Formula & Symmetry & Case & Method & Remark & Result \\
\hline
CuFeCl$_{4}$ & No. 65 & - & GGA-PBE & - & density of states within about 0.2 eV of the Fermi level 0.645 states/eV per atom; spin polarisation near the Fermi level -7.95 %; largest spin moment on one atom 3.794 μB \\
ordered MoS$_{1.5}$Se$_{0.5}$ & No. 11 & -1.2% biaxial strain in the (001) plane & GFN1-xTB (tight binding) & doubtful: it relaxed to a cell whose proportions differ from the given one's by over 8% & energy relative to the unstrained cell 3.013 meV/atom; mean in-plane stress, positive in tension -2.218 GPa \\
CdAlInTe4 & I-4 & at 3 GPa & GGA-PBE & - & volume 32.2 Å³ per atom \\
Pt$_{3}$PdSi$_{4}$ & No. 26 & - & SevenNet-l3i5 (machine-learned potential) & - & volume 15.3 Å³ per atom \\
AuAg7InBi & Pm & - & MACE-MPA-0 (machine-learned potential) & - & bulk modulus 55 GPa \\
Co$_{3}$Ni$_{3}$P$_{2}$As$_{4}$ & No. 8 & +0.8% biaxial strain in the (010) plane & GGA-PBEsol & - & lattice constant a 18.50 Å; lattice constant b 3.358 Å; lattice constant c 5.015 Å; density 7.618 g/cm³; mean distance to the nearest neighbour 2.241 Å; shortest distance from As to its first shell of neighbours 2.259 Å \\
manganese dichloride & - & 2D sheet & MACE-MPA-0 (machine-learned potential) & not the ground state & mean in-plane Young's modulus of the sheet 20.77 N/m \\
ordered AlP$_{0.75}$As$_{0.25}$ & No. 38 & -3.6% biaxial strain in the (001) plane & DFT-LDA & - & longest distance from As to its first shell of neighbours 2.392 Å; strain normal to the (001) plane 3.575 % \\